Crystal & Symmetry & Theory & ρ [g cm⁻³] & Mean nearest-neighbour (NN) spacing [Å] & Lattice parameter a [Å] & Lattice parameter b [Å] & c-axis lattice parameter [Å] & Interaxial angle β in the conventional cell [deg] \\
\hline
LiH₃NCl & #4 & HSE06+D3 & 1.420 & 1.406 & 3.811 & 5.508 & 6.789 & 102.9 \\
W16AgAu & C2/m & DFT (r2SCAN) & 18.59 & 2.708 & 10.06 & 9.541 & 6.375 & 108.5 \\